Compound  Space group  System  Functional  Remark  Result  measured
Au6CdZrSe6  R3  at 4 GPa  DFT-PBEsol  -  cell parameter a 7.167 angstrom; D_calc 10.68 g/cc; avg. NN distance r_NN 2.583 angstrom; shortest Zr nearest-neighbour distance 2.674 angstrom; maximum first-shell bond length around zirconium 3.005 angstrom; relative volume change -14.80 %  -
zirconium silicate (ZrSiO₄)  #216  5 GPa  B3LYP  -  calculated band-gap energy 6.68 eV  ZrSiO4 (body-centred tetragonal, I41/amd) at ambient pressure: band gap = 6.5 eV (approximate)
C15 TiCo₂  -  -  DFT-PBEsol  -  N(E_F) 1.438 states/eV per atom  -
copper dialuminide (CuAl₂)  #164  lattice fixed to that of NiAl₂  revPBE  -  density of states within about 0.2 eV of the Fermi energy 0.261 states/eV per atom; average Fermi velocity 9.547 10⁵ m/s  -
Mn₂FeCo  #47  -  DFT (LDA)  doubtful  density of states within about 0.2 eV of the Fermi energy 1.480 states/eV per atom  -
ordered Sn₀.₅Si₀.₅O₂  #65  -  BLYP  -  lowest q = 0 optical phonon frequency ν_opt (minus sign if imaginary) 119.1 cm-1  -
copper thiophosphate (Cu₃PS₄)  #6  under biaxial strain of -1.6% in the (001) plane  DFT-PBEsol  -  density of states within about 0.2 eV of the Fermi energy 0.365 states/eV per atom; E(ε) − E(0) 5.374 meV atom⁻¹  -
ordered AlP₀.₅As₀.₅  #156  -  DFT-PBEsol  -  stiffness matrix element C33 158.9 GPa; stiffness matrix element C44 33.28 GPa; Hill-averaged Poisson ratio 0.279; Vickers hardness predicted by an empirical model 6.185 GPa; polycrystalline longitudinal sound velocity 6.600 km/s; transverse sound velocity v_t of the polycrystalline aggregate 3.652 km/s  -